Computed values

HSE06 ΔSCF on r2SCAN geometries predicts that an O atom (of a hydroxyl; neighbours Ga at 1.87 Å (which has 4 O), Ga at 2.03 Å (5 O); H at 0.971 Å; 0.97 Å from the defect) at interstitial H (charge -1; as a hydroxyl; nearest metals Ga at 2.4 Å, Ga at 2.6 Å, Ga at 2.8 Å, Ga at 2.9 Å and Ga at 3.1 Å) in amorphous ternary oxide containing gallium and zinc in a mole ratio of 2 to 1 (remark: a learned potential made the glass; metals trap two of the electrons; without the cell's charged background, about 0.2 eV higher per unit of positive charge) has an oxygen 1s core-level binding energy minus its mean value in the film without defects of 1.65 eV. HSE06 ΔSCF on r2SCAN geometries gives an O atom (neighbours Ga at 1.82 Å (which has 4 O), Ga at 1.86 Å (4 O), Ga at 2.13 Å (5 O); 3.87 Å from the defect) at an O vacancy holding one H (charge -1; as H on metal; the missing O was bonded to 3 Ga; nearest metals Ga at 1.7 Å, Ga at 1.9 Å, Ga at 2.1 Å, Ga at 3.1 Å and Ga at 3.3 Å) in amorphous form of Ga₂O₃ (remark: not checked against measurements; a learned potential made the glass; metals trap two of the electrons; includes a lasting rearrangement of the glass; without the cell's charged background, about 0.2 eV higher per unit of positive charge) an oxygen 1s core-level binding energy minus its mean value in the film without defects of -0.01 eV. HSE06 ΔSCF on r2SCAN geometries predicts that an O atom (neighbours Zn at 1.98 Å (which has 5 O), In at 2.05 Å (5 O), In at 2.14 Å (6 O), In at 2.21 Å (6 O)) in amorphous indium gallium zinc oxide with an atomic ratio of In:Ga:Zn = 1:3:2 (pristine, quenched model 6) (remark: not checked against measurements; a learned potential made the glass) has an oxygen 1s core-level binding energy minus its mean value in the film without defects of -0.19 eV. PBEsol ΔSCF on r2SCAN geometries predicts that C_O–Y_Zr in ordered Hf₀.₅Zr₀.₅O₂ (space group Pc, no. 7) (polar orthorhombic phase, Hf and Zr in alternate (001) planes, charge -1, on the O site with 2 Hf at 2.13 to 2.25 Å and 2 Zr at 2.13 to 2.26 Å, atom: O with 1 Hf at 2.05 Å, 1 Zr at 2.08 Å and 1 Y at 2.21 Å, 2.2 Å from the defect) (remark: such values missed their lab check) has an O 1s core-level shift relative to the same site in the perfect crystal of -0.50 eV and an O 1s core-level shift with respect to the site-averaged pristine bulk value of -0.72 eV. HSE06 ΔSCF gives an added O atom (bonded to 2 Si at 1.62 Å with an angle of 136°; 0.3 Å into the Si from the interface) at interstitial O (charge 0; 0.3 Å into the Si from the interface) in a stack of SiO2 on Si(110) (remark: atoms' shifts narrowly missed their lab check; one small model of the interface; includes this model's interface dipole) an O 1s binding energy shift relative to the average inside the defect-free amorphous SiO₂ of -1.22 eV. LAK ΔSCF on r2SCAN geometries gives an O atom (neighbours In at 2.03 Å (which has 5 O), In at 2.06 Å (5 O), In at 2.12 Å (5 O)) in amorphous ternary oxide containing indium and zinc in a mole ratio of 5 to 1 (pristine, quenched model 5) (remark: not checked against measurements; a learned potential made the glass) an oxygen 1s core-level binding energy minus its mean value in the film without defects of -0.03 eV. HSE06 ΔSCF gives an O atom (bonded to 3 La at 2.25 to 2.35 Å; 3.8 Å from the defect's centre; 6.1 Å into the amorphous La2O3 from the interface) at an O vacancy (charge 0; 3.5 Å into the amorphous La2O3 from the interface) in a stack of La₂O₃ on HfO₂ (both amorphous) (remark: atoms' shifts narrowly missed their lab check; one small model of the interface; includes a wider rearrangement of the stack; atoms move off their sites; the atoms were relaxed in a higher electronic state) an O 1s core-level shift relative to the same atom in the defect-free structure of 0.06 eV. HSE06 ΔSCF predicts that an O atom (bonded to 3 Zr at 1.97 to 2.17 Å; 3.3 Å from the defect's centre; 1.5 Å into the amorphous ZrO2 from the interface) at an O vacancy (charge 0; 2.8 Å into the amorphous ZrO2 from the interface) in a stack of ZrO₂ on SiO₂ (both amorphous) (remark: atoms' shifts narrowly missed their lab check; one small model of the interface; includes a wider rearrangement of the stack; atoms move off their sites) has an O 1s binding energy shift relative to the average inside the defect-free amorphous ZrO₂ of 0.06 eV. r2SCAN ΔSCF predicts that an O atom (of a hydroxyl; neighbours Zn at 1.92 Å (which has 4 O), In at 2.18 Å (7 O), In at 2.57 Å (6 O); H at 0.993 Å; 0.99 Å from the defect) at an O vacancy holding two H (charge +2; as one H on metal and a hydroxyl; the missing O was bonded to 1 In and 2 Zn; nearest metals Zn at 1.9 Å, Zn at 2.0 Å, In at 2.1 Å, In at 3.3 Å and Ga at 3.4 Å) in amorphous In-Ga-Zn oxide (In:Ga:Zn = 3:1:2) (remark: a learned potential made the glass; without the cell's charged background, about 0.2 eV higher per unit of positive charge) has an oxygen 1s core-level binding energy minus its mean value in the film without defects of 1.26 eV. LAK ΔSCF on r2SCAN geometries predicts that an O atom (neighbours In at 2.15 Å (which has 6 O), In at 2.15 Å (6 O), In at 2.18 Å (5 O), In at 2.19 Å (5 O); 2.98 Å from the defect) at an O vacancy holding one H (charge +1; as H on metal; the missing O was bonded to 2 In and 2 Zn; nearest metals Zn at 2.0 Å, In at 2.3 Å, In at 2.3 Å, Zn at 3.0 Å and Zn at 3.1 Å) in amorphous In-Ga-Zn oxide (In:Ga:Zn = 2:1:3) (remark: not checked against measurements; a learned potential made the glass; without the cell's charged background, about 0.2 eV higher per unit of positive charge) has an oxygen 1s core-level binding energy minus its mean value in the film without defects of 0.39 eV. PBEsol ΔSCF on HSE06 geometries gives an O atom (bonded to 4 Hf at 2.05 to 2.30 Å; 2.5 Å from the defect's centre; 3.4 Å into the amorphous HfO2 from the interface) at an O vacancy (charge +2; 2.7 Å into the amorphous HfO2 from the interface) in a stack of (001)Si/HfO₂ structure (remark: atoms' shifts narrowly missed their lab check; one small model of the interface; includes a wider rearrangement of the stack; atoms move off their sites) an O 1s core-level shift relative to the same atom in the defect-free structure of 0.64 eV, an initial-state contribution to the O 1s core-level shift relative to the same atom without the defect of 0.61 eV and a final-state relaxation contribution to the O 1s BE shift vs. the same atom with no defect of 0.03 eV. LAK ΔSCF on r2SCAN geometries gives an O atom (neighbours Ga at 1.83 Å (which has 4 O), Zn at 1.92 Å (3 O), Zn at 2.03 Å (4 O); 2.67 Å from the defect) at an O vacancy holding one H (charge -1; as H on metal; the missing O was bonded to 1 Ga and 3 Zn; nearest metals Zn at 1.3 Å, Ga at 1.7 Å, Zn at 2.0 Å, Zn at 2.1 Å and Zn at 3.2 Å) in amorphous Ga-Zn oxide (Ga:Zn = 1:2) (remark: not checked against measurements; a learned potential made the glass; it may ionize in a larger cell; metals trap two of the electrons, and in HSE06 such forms are almost never as stable as charge +1; without the cell's charged background, about 0.2 eV higher per unit of positive charge) an oxygen 1s core-level binding energy minus its mean value in the film without defects of -0.94 eV. r2SCAN ΔSCF on r2SCAN+rVV10 geometries predicts that an O atom (in C7H6O; bonded to C, and to Si of the surface) of reacted benzaldehyde (turned into C8H9O (with CH3 from the slab, on Si)) on amorphous SiO₂ slab with 2.1 –OSiMe3/nm² and 2.1 OH/nm² on its surface (0.69 nm⁻² coverage) (remark: not checked against measurements; one small patch, and a learned potential made the glass; the surface is metastable, as it has a lower form; other products may be lower) has a core-level O 1s binding-energy shift (relative to O bonded to C in gaseous benzaldehyde) of -0.62 eV, an initial-state part of the O 1s shift (relative to O bonded to C in gaseous benzaldehyde) of -0.13 eV and a final-state (screening) part of the O 1s shift (relative to O bonded to C in gaseous benzaldehyde) of -0.49 eV. HSE06 ΔSCF on r2SCAN geometries gives a hydroxyl's O at an O vacancy holding two H (charge +2) in amorphous Ga-Zn oxide (Ga:Zn = 1:1) (remark: a learned potential made the glass; without the cell's charged background, about 0.2 eV higher per unit of positive charge; some sites include a lasting rearrangement of the glass) a mean O 1s core-level binding-energy shift over 8 sites (relative to the O mean in the defect-free film) of 1.57 eV, a lowest of 8 site-resolved oxygen 1s binding-energy shifts, with the oxygen mean in the defect-free film taken as zero of 1.24 eV, an O 1s core-level shift (CLS) from the mean O 1s BE of the defect-free film, maximum across 8 sites of 1.98 eV, an O 1s core-level shift (CLS) averaged over the 3 sites with 2 Ga as bonded neighbours and referenced to the mean O binding energy in the defect-free film of 1.81 eV and an O 1s core-level shift (CLS) averaged over the 3 sites with 3 Zn as bonded neighbours and referenced to the mean O binding energy in the defect-free film of 1.44 eV. PBEsol ΔSCF on HSE06 geometries gives an O atom (bonded to 1 Si at 1.61 Å and 1 Zr at 2.05 Å with an angle of 95°; 2.1 Å from the defect's centre; 2.4 Å into the amorphous SiO2 from the SiO2/ZrO2 interface nearest the channel's upper face) at interstitial H (charge -1; 2.8 Å into the amorphous SiO2 from the Si/SiO2 interface at the channel's upper face) in a stack of ZrO2/SiO2 on Si(001) (remark: atoms' shifts narrowly missed their lab check; one small model of the interface; atoms move off their sites) an O 1s core-level shift relative to the same atom in the defect-free structure of -2.12 eV, an initial-state contribution to the O 1s core-level shift relative to the same atom without the defect of -1.54 eV and a final-state relaxation contribution to the O 1s BE shift vs. the same atom with no defect of -0.58 eV. PBEsol ΔSCF on HSE06 geometries gives an O atom (bonded to 3 Al at 1.81 to 1.87 Å; 2.6 Å from the defect's centre; 1.5 Å into the amorphous Al2O3 from the interface) at an O vacancy with added F (charge +1; 1.0 Å into the amorphous InGaZn4O7 from the interface) in a stack of Al₂O₃ on InGaZn₄O₇ (both amorphous) (remark: atoms' shifts narrowly missed their lab check; one small model of the interface; includes a wider rearrangement of the stack) an O 1s binding energy shift relative to the average inside the defect-free amorphous Al₂O₃ of 0.77 eV, an O 1s binding energy shift due to initial-state effects, relative to the line averaged over the interior of the amorphous Al₂O₃ before the defect is introduced of 0.87 eV and a screening contribution to the O 1s binding-energy shift with respect to the average inside the a-Al₂O₃ without the defect of -0.10 eV. all-electron r2SCAN ΔSCF on r2SCAN+rVV10 geometries predicts that an O atom (bonded to Mo) of gaseous tetrachlorooxomolybdenum (MoOCl4) (free molecule) (remark: its lab check passed, but lacked some of these elements) has an oxygen 1s core-electron binding energy shift (ΔCEBE) from O bonded to 2 H in gaseous H₂O of -0.77 eV. r2SCAN ΔSCF gives an O atom (neighbours Zn at 1.90 Å (which has 4 O), Zn at 2.01 Å (4 O), Zn at 2.02 Å (4 O), In at 2.08 Å (5 O); 2.39 Å from the defect) at an O vacancy (charge +2; the missing O was bonded to 2 In and 2 Zn; nearest metals Zn at 2.1 Å, Zn at 2.5 Å, In at 2.5 Å, Zn at 2.9 Å and In at 2.9 Å) in amorphous In-Zn oxide (In:Zn = 1:3) (remark: not checked against measurements; a learned potential made the glass; includes a lasting rearrangement of the glass; without the cell's charged background, about 0.2 eV higher per unit of positive charge) an oxygen 1s core-level binding energy minus its mean value in the film without defects of 0.49 eV. HSE06 ΔSCF on r2SCAN geometries gives an O atom (neighbours Zn at 1.88 Å (which has 3 O), In at 2.18 Å (5 O), In at 2.29 Å (6 O), In at 2.36 Å (6 O); 2.85 Å from the defect) at an O vacancy (charge +2; the missing O was bonded to 2 In and 1 Zn; nearest metals In at 2.4 Å, Zn at 2.5 Å, In at 2.6 Å, In at 3.3 Å and In at 3.6 Å) in amorphous indium gallium zinc oxide with an atomic ratio of In:Ga:Zn = 10:1:1 (remark: not checked against measurements; a learned potential made the glass; the structure isn't a minimum in HSE06; includes a lasting rearrangement of the glass; without the cell's charged background, about 0.2 eV higher per unit of positive charge) an oxygen 1s core-level binding energy minus its mean value in the film without defects of 0.30 eV. HSE06 ΔSCF predicts that an O atom (bonded to 2 Al at 1.78 to 1.81 Å and 1 In at 2.15 Å; 4.8 Å from the defect's centre; 1.2 Å into the amorphous Al2O3 from the interface) at an In dangling bond (backed by two P and one O) (charge +1; 0.9 Å into the InP from the interface) in a stack of Al₂O₃/InP(001) stack (In-terminated substrate) (remark: atoms' shifts narrowly missed their lab check; one small model of the interface; includes a wider rearrangement of the stack) has an O 1s binding energy shift relative to the average inside the defect-free amorphous Al₂O₃ of 0.48 eV. LAK ΔSCF on r2SCAN geometries gives the O atom (of those within 4 Å) whose 1s level changes most at an O vacancy holding one H (charge -1; with two electrons trapped on metals) in amorphous indium gallium zinc oxide with an atomic ratio of In:Ga:Zn = 1:1:2 (remark: not checked against measurements; a learned potential made the glass; without the cell's charged background, about 0.2 eV higher per unit of positive charge; most sites may ionize in a larger cell; some sites include a lasting rearrangement of the glass; most sites are probably less stable than at charge +1) a ΔEB(O 1s) averaged over the 3 sites with a first coordination shell of 1 In and 3 Zn, measured from the mean O value in the film without defects of -0.43 eV and an O 1s core-level shift (CLS) averaged over the 4 sites with 3 Zn as bonded neighbours and referenced to the mean O binding energy in the defect-free film of -1.11 eV. RPBE ΔSCF on r2SCAN+rVV10 geometries predicts that an O atom (in ClMoO2; bonded to Mo, and to 2 Cu of the surface) of the adsorbed product of the step MoO2Cl2 → MoO2Cl* + Cl* on bare Cu(110) (coverage 0.93 per nm²) (remark: not checked against measurements; not fully relaxed in its magnetic state; the product may have lower forms) has an O 1s binding energy shift relative to O bonded to Mo in gas-phase MoO₂Cl₂ (work function of the adsorbate-free surface added) of -3.66 eV. HSE06 ΔSCF on HSE06+D3(BJ) geometries gives an O atom (bonded to 3 Al at 1.81 to 1.92 Å; 2.6 Å from the defect's centre; 3.2 Å into the amorphous Al2O3 from the interface) at an O dangling bond (backed by two Al) with F in place of the O (charge 0; 2.0 Å into the amorphous Al2O3 from the interface) in a stack of amorphous Al2O3 on monolayer MoS2 (remark: atoms' shifts narrowly missed their lab check; one small model of the interface) an O 1s core-level shift relative to the same atom in the defect-free structure of 0.15 eV. r2SCAN ΔSCF predicts that an O atom (of a hydroxyl; neighbours Ga at 1.87 Å (which has 4 O), Ga at 1.96 Å (6 O); H at 0.976 Å; 0.98 Å from the defect) at interstitial H (charge +1; as a hydroxyl; nearest metals Ga at 2.4 Å, Ga at 2.5 Å, In at 3.0 Å, Ga at 3.2 Å and Ga at 3.3 Å) in amorphous ternary oxide containing indium and gallium in a mole ratio of 1 to 2 (remark: a learned potential made the glass; includes a lasting rearrangement of the glass; without the cell's charged background, about 0.2 eV higher per unit of positive charge) has an oxygen 1s core-level binding energy minus its mean value in the film without defects of 1.57 eV. LAK ΔSCF on r2SCAN geometries predicts that an O atom (neighbours Zn at 1.95 Å (which has 4 O), Zn at 1.96 Å (4 O), Zn at 2.01 Å (4 O), Zn at 2.07 Å (4 O)) in amorphous Ga-Zn oxide (Ga:Zn = 1:5) (defect-free, quenched sample 6) (remark: not checked against measurements; a learned potential made the glass) has an oxygen 1s core-level binding energy minus its mean value in the film without defects of -0.08 eV. PBEsol ΔSCF on r2SCAN geometries gives an O atom (bonded to 2 Si at 1.62 to 1.65 Å with an angle of 141°; 1.9 Å from the defect's centre; 3.3 Å into the amorphous SiO2 from the electrode's outer plane) at an O vacancy (1.7 Å into the amorphous SiO2 from the electrode's outer plane) in a stack of W(110)–amorphous SiO₂–W(110) junction with O added at an areal density of 1.8 nm⁻² (remark: atoms' shifts narrowly missed their lab check; one small model of the interface; the stack has a lower, rebuilt form; the shift's zero is unsure by a few tenths of an eV) an O 1s CLS vs. the mean BE 3–5.5 Å from the metal in defect-free a-SiO₂ of -0.65 eV, a frozen-orbital (initial-state) contribution to the O 1s BE shift relative to the mean line of defect-free amorphous SiO₂ at 3–5.5 Å from the metal of -0.19 eV and an O 1s core-level shift due to final-state effects, taking as reference the mean line 3 to 5.5 Å from the metal in the defect-free amorphous SiO₂ layer of -0.46 eV. PBEsol ΔSCF on HSE06 geometries gives an O atom (bonded to 2 Al at 1.71 to 1.76 Å with an angle of 128°; 3.6 Å from the defect's centre; 3.6 Å into the amorphous Al2O3 from the other interface) at an O vacancy (charge -2; 4.4 Å into the amorphous Al2O3 from the interface) in a stack of Al₂O₃ on SiO₂ (both amorphous) (remark: atoms' shifts narrowly missed their lab check; one small model of the interface; includes a wider rearrangement of the stack) an O 1s binding energy shift relative to the average inside the defect-free amorphous Al₂O₃ of -2.28 eV, an O 1s binding energy shift due to initial-state effects, relative to the line averaged over the interior of the amorphous Al₂O₃ before the defect is introduced of -2.03 eV and a screening contribution to the O 1s binding-energy shift with respect to the average inside the a-Al₂O₃ without the defect of -0.25 eV. CCSD(T) with a fixed core hole on r2SCAN+rVV10 geometries gives an O atom (bonded to C) of gaseous propionic acid (EtCOOH) (isolated molecule) an oxygen 1s core-electron binding energy shift (ΔCEBE) from O bonded to 2 H in gaseous H₂O of -1.65 eV. PBEsol ΔSCF on r2SCAN+rVV10 geometries predicts that an O atom (bonded to W; accepting an H bond from O) of intact adsorbed WOCl4 on hydroxylated α-Al₂O₃(0001) (15.3 bridging OH/nm²) (0.73 nm⁻² coverage) (remark: not checked against measurements; a bond of the surface opens; less sure, as electrons probably drifted into a level that the hole pulls down) has an O 1s binding energy minus that of O bonded to W in gaseous WOCl₄ of -3.22 eV. r2SCAN ΔSCF gives C_O–Ti_Zr in m-zirconium dioxide (charge -2, on the O site with 4 Zr at 2.15 to 2.27 Å, atom: O with 2 Zr at 2.01 to 2.09 Å and 1 Ti at 2.30 Å, 2.3 Å from the defect) (remark: such values missed their lab check) an O 1s core-level shift relative to the same site in the perfect crystal of -0.88 eV, an O 1s core-level shift with respect to the site-averaged pristine bulk value of -1.11 eV, an initial-state component of the oxygen 1s XPS chemical shift, referenced to the same crystallographic site in the defect-free host of -0.74 eV and a ΔEB(O 1s) due to final-state effects (vs. the same site in the pristine host) of -0.14 eV. HSE06 ΔSCF on r2SCAN geometries gives Hf_La–V_La in hexagonal lanthana (charge 0, on the O site with 4 La at 2.37 to 2.45 Å, atom: O with 1 O at 1.49 Å, 1 Hf at 2.23 Å and 2 La at 2.50 to 2.58 Å, part of the defect) (remark: such values missed their lab check) an O 1s core-level shift with respect to the site-averaged pristine bulk value of 3.29 eV. PBEsol ΔSCF on r2SCAN geometries gives an O atom (bonded to 1 Al at 1.79 Å and 1 Ta at 1.87 Å with an angle of 144°; bonded to the added Al; 2.0 Å into the amorphous Ta2O5 from the electrode's outer plane) at Al on Ti's site (0.3 Å outside the electrode's outer plane) in a stack of amorphous Ta2O5 between TiN(001) electrodes with 5.2 more O per nm² (remark: atoms' shifts narrowly missed their lab check; one small model of the interface) an O 1s core-level shift relative to the same atom in the defect-free structure of 0.12 eV, an initial-state contribution to the O 1s core-level shift relative to the same atom without the defect of -0.47 eV and a final-state relaxation contribution to the O 1s BE shift vs. the same atom with no defect of 0.59 eV.